Calculated properties

At the rev-vdW-DF2//r²SCAN+rVV10 level, the reaction O-H* + MoCl5 → O-MoCl4* + HCl at a full inhibitor layer of butanoic acid (bound by nPrCOOH + OH* → C4H7O2* + H2O; 3.4 per nm²), less one molecule per cell, on amorphous SiO2 surface bearing 4.1 OH groups per nm² (1.45 nm² supercell) (remark: not checked against measurements; an unconfirmed saddle; one patch of a glass that a learned potential made; the slab has a lower form) shows an apparent barrier (transition state vs. separated reactants) of -0.08 eV, a surface reaction barrier starting from the adsorbed state of 0.95 eV and a shift of the transition-state energy by the inhibitor, inhibited less uninhibited surface, each at its best site of 0.23 eV.
According to r²SCAN+rVV10, the reaction [C6H17N2Si]* + Ti(NMe2)4 → NMe2* + [C6H17N2Si]Ti(NMe2)3* (Ti(NMe2)4 = tetrakis(dimethylamido)titanium) at a full inhibitor layer of bis(dimethylamino)dimethylsilane (bound by SiMe2(NMe2)2 → SiC6H17N2* + ½ H2; 1.9 per nm²), less one molecule per cell, on bare Ru(0001) slab (1.57 nm² supercell) (remark: not checked against measurements; from a constrained structure, not a true saddle) has an apparent barrier (transition state vs. separated reactants) of 1.37 eV and a surface reaction barrier starting from the adsorbed state of 2.56 eV.
At the optB88-vdW//r²SCAN+rVV10 level, the reaction Mo(C6H6)2 → C12H11Mo* + H* (by C-H scission) at a full inhibitor layer of aniline (bound by aniline → C6H6N* + ½ H2; 2.0 per nm²), less one molecule per cell, on bare W(110) slab (1.48 nm² supercell) (remark: not checked against measurements; a structure isn't fully relaxed; an unconfirmed saddle) shows an apparent barrier (transition state vs. separated reactants) of -3.04 eV and a shift of the transition-state energy by the inhibitor, inhibited less uninhibited surface, each at its best site of -0.18 eV.
According to HSE06-D3(BJ)//r²SCAN+rVV10, the reaction [C2H3O2]* + RuCp2 → C5H5* + [C2H3O2]Ru(C5H5) (RuCp2 = bis(cyclopentadienyl)ruthenium) at a full inhibitor layer of acetic acid (bound by AcOH + NH2* → C2H3O2* + NH3; 4.3 per nm²) on amorphous Si3N4 with 4.3 NH2 and 4.3 NH per nm² (1.16 nm² cell) (remark: not checked against measurements; from a constrained structure, not a true saddle; its edge-sharing tetrahedra may be unusually reactive; one patch of a glass that a learned potential made; the slab has a lower form) has an apparent barrier (transition state vs. separated reactants) of 4.27 eV and a surface reaction barrier starting from the adsorbed state of 5.08 eV.
At the HSE06-D3(BJ)//r²SCAN+rVV10 level, the reaction O-H* + HfCp2Cl2 → O-Hf(C5H5)Cl2* + CpH (HfCp2Cl2 = dichlorobis(cyclopentadienyl)hafnium) at a full inhibitor layer of bis(dimethylamino)dimethylsilane (bound by SiMe2(NMe2)2 + H* → SiC4H12N* + C2H7N; 1.7 per nm²) on amorphous HfO2 surface bearing 6.7 OH groups per nm² (1.19 nm² supercell) (remark: not checked against measurements; from a constrained structure, not a true saddle; one patch of a glass that a learned potential made) shows an apparent barrier (transition state vs. separated reactants) of 1.78 eV, a surface reaction barrier starting from the adsorbed state of 2.63 eV and a shift of the transition-state energy by the inhibitor, inhibited less uninhibited surface, each at its best site of 2.62 eV.